Calculations on a Zn atom (bonded to 3 O and 1 H; to 5 O without the defect; 1.77 Å from the defect) at an O vacancy holding one H (charge -1; as H on metal; the missing O was bonded to 1 In, 1 Ga and 2 Zn; nearest metals Zn at 1.9 Å, Zn at 2.1 Å, In at 2.7 Å, Ga at 2.7 Å and Zn at 3.1 Å) in non-crystalline InGaZnO4 with DFT (r2SCAN) (remark: not checked against measurements; a learned potential made the glass; metals trap two of the electrons, and in HSE06 such forms are almost never as stable as charge +1; without the cell's charged background, about 0.2 eV higher per unit of positive charge; with the core hole its sign may differ) yield a Zn 1s binding energy shift in the initial-state approximation, relative to the Zn mean in the pristine film of 0.32 eV and a change in the atom's initial-state Zn 1s binding energy on introducing the defect of 0.25 eV.